Computed values

- Si dangling orbital (•Si≡Ge2O) in the near-interface region of HfO2/SiO2 on (001)-oriented Si0.75Ge0.25 strained to the Si lattice, 0.4 Å into the Si0.75Ge0.25 from interface 4, the lower (001) face of Si0.75Ge0.25 against SiO2, total charge 0, reaction: among the atoms of Si• + H2S, a step that breaks Hf-S and forms Si-S and Hf-H: r²SCAN (remark: one path at one site in one model; not checked against measurements) initial-state energy on the reaction path, measured from the bare neutral dangling bond and isolated H2S -0.60 eV, EFS − E(DB⁰) − E(H2S, gas) -0.17 eV
- near-interface C dangling bond (top-layer C_Si, three C–C back bonds) in model 4 of polar-face 4H-SiC/SiO2, 0.9 Å into the 4H-SiC from interface 1, the Si face, (0001), of 4H-SiC against SiO2, total charge 0, reaction: C• + H2S → C-SH + H: LC-ωPBE (remark: one path at one site in one model; the released atom ends up bonded, not free; not checked against measurements) initial-state energy on the reaction path, measured from the bare neutral dangling bond and isolated H2S 1.36 eV, transition-state energy, ETS, with the bare neutral dangling bond and H2S in the gas phase as the energy zero 2.33 eV, EFS − E(DB⁰) − E(H2S, gas) -0.24 eV